Simulation summary

compound, symmetry, system, theory, lattice parameter a [angstrom], cell length c [angstrom], "doped-site bond distance d_avg, averaged over the 4 nearest neighbours [angstrom]", relative change in volume per atom [%]
Hg2ZnTe3, I-4m2, "Te-site Bi (next to 4 Hg), substitution level 1/15", r2SCAN meta-GGA, 4.522, 19.46, 2.802, 0.415